First-principles data

1. BaH2At in Cm, neutral At vacancy (7-fold site), 32-atom cell: DFT-PBEsol maximum change in position of a host atom 0.252 angstrom
2. Hf<sub>2</sub>Rh<sub>6</sub>C in Fm-3m, No. 225, (111) face, film thickness 18.3 Å: vdW-DF3-opt1 electronic DOS in a window of about ±0.2 eV centered on the Fermi energy 0.848 states/eV per atom
3. ordered Hf<sub>0.75</sub>Ti<sub>0.25</sub>Au in Fmm2, No. 42: DFT-HSE06 (remark: doubtful: the cell and its end members may not have kept one structure) enthalpy of mixing ΔH<sub>mix</sub> from the Pmma end members TiAu and HfAu -72.52 meV/atom
4. Ga<sub>4</sub>NP<sub>3</sub> in P3m1, No. 156, neutral phosphorus on the nitrogen site (P<sub>N</sub>), 32-atom supercell, elemental reference states: vdW-DF (remark: doubtful: it includes the strain energy of another functional's geometry) E<sub>f</sub> -0.03 eV
5. Nb<sub>2</sub>Sn in I4/mmm, No. 139: HISS computed band gap 0.00 eV
6. WMo2S6, Cr substituting for W in a sheet, 1 in 4: DFT-r2SCAN lattice parameter a 5.497 angstrom, thickness d from the bottommost to the topmost atom 3.118 angstrom, average of the 6 shortest interatomic distances from the doping site 2.318 angstrom, relative variation of the area per atom -0.645 %
7. CaSnGe<sub>3</sub>O<sub>9</sub> in C2, No. 5: rigid-ion Morse (force field) G<sub>H</sub> 45.79 GPa, Hill-averaged Young's modulus 117.8 GPa, highest Gamma-point phonon wavenumber of the calculated cell 994.0 cm^-1, enthalpy of mixing ΔH<sub>mix</sub> from the C2 end members CaGe<sub>4</sub>O<sub>9</sub> and CaSn<sub>4</sub>O<sub>9</sub> -56.52 meV/atom, Poisson's ratio (Voigt–Reuss–Hill average) 0.287, speed of sound (longitudinal, polycrystalline) 5.815 km s⁻¹
8. HfI<sub>3</sub> in P-31m, No. 162, neutral interstitial iodine (I<sub>i</sub>), 24-atom supercell: r2SCAN+D3(BJ) maximum change in position of a host atom 1.070 angstrom
9. Rh<sub>4</sub>Co in I4/m, No. 87, (110) face, film thickness 8.3 Å: vdW-DF-C09 magnetic moment 0.50 Bohr magnetons per atom
10. CaPd<sub>4</sub>In<sub>2</sub>, (100) slab, thickness ≈ 8 Å, indices referred to the ordered cell: DFT-r2SCAN (remark: doubtful) electronic DOS in a window of about ±0.2 eV centered on the Fermi energy 0.444 states/eV per atom
11. MnFeSi<sub>2</sub> in P4/mmm, No. 123, neutral manganese on the iron site (Mn<sub>Fe</sub>), 32-atom supercell: r2SCAN+rVV10 spin polarisation of the electronic states near the Fermi level -42.11 %, net μ<sub>spin</sub> per cell 5.935 μ_B, largest local magnetic moment (spin contribution) 1.886 μ_B
12. Rb<sub>2</sub>NaIrBr<sub>6</sub> in P-3m1, No. 164, (10-10) face, film thickness 19.1 Å: PET-OMAD-S+D3(BJ) (machine-learned potential) surface energy σ 0.24 J/m^2
13. defect stannite ZnGa<sub>2</sub>Se<sub>4</sub>: DFT-r2SCAN lattice parameter a 5.462 angstrom, lattice constant c 11.28 angstrom
14. HfS<sub>2</sub> in R-3m, No. 166, atomically thin sheet, thickness of 4 layers: rVV10 m<sub>h</sub>* (harmonic average over directions) 2.075 m_e
15. Hf<sub>3</sub>Ni<sub>2</sub>Si<sub>4</sub> in C2/m, No. 12, arsenic at the silicon position (As<sub>Si</sub>) (3-fold site), substitution level 1/12: r2SCAN+rVV10 electronic DOS in a window of about ±0.4 eV centered on the Fermi energy 0.359 states/eV per atom
16. Ti in P6/mmm, No. 191, silicon at a substitutional site (Si<sub>Ti</sub>) (11-fold site), substitution level 1/36: vdW-DF3-opt2 (remark: doubtful: it includes the strain energy of another functional's geometry) energy of substitution -1.12 eV
17. NaH<sub>2</sub>S<sub>2</sub>O<sub>4</sub> in C2, No. 5, bromine at the sulfur position (Br<sub>S</sub>) (3-fold site), substitution level 1/8: DSH (remark: doubtful) computed widest band gap in the vicinity of the Fermi level 4.619 eV
18. NaP in P2<sub>1</sub>2<sub>1</sub>2<sub>1</sub>, No. 19, (001) face, film thickness 5.0 Å: TASK valence band maximum below the vacuum level 2.30 eV
19. TiCoSi in P-62m, No. 189, lithium at the cobalt position (Li<sub>Co</sub>), substitution level 1/9: r2SCAN+rVV10 (remark: doubtful: it includes the strain energy of another functional's geometry) energy of substitution 1.17 eV
20. Zr<sub>4</sub>AlAs in P4/mcc, No. 124, (101) face, film thickness 4.2 Å: r2SCAN+SOC work function 3.73 eV
21. W<sub>5</sub>Ag<sub>2</sub> in C2/m, No. 12, (110) face, film thickness 13.1 Å: DFT-r2SCAN electronic DOS in a window of about ±0.2 eV centered on the Fermi energy 0.621 states/eV per atom
22. Ta<sub>3</sub>Ru<sub>4</sub>Al in R-3m, No. 166, (11-20) face, film thickness 6.6 Å: DFT-PBEsol surface energy σ 2.53 J/m^2
23. 6H-ZnS, rhenium at the zinc position (Re<sub>Zn</sub>) (site 1 of 3), substitution level 1/18: DFT-r2SCAN net μ<sub>spin</sub> per cell 1 μ_B, largest local magnetic moment (spin contribution) 0.577 μ_B
24. BaRh<sub>2</sub>Zn in R-3m, No. 166, (11-20) face, film thickness 4.4 Å: r2SCAN+SOC electronic DOS in a window of about ±0.2 eV centered on the Fermi energy 1.071 states/eV per atom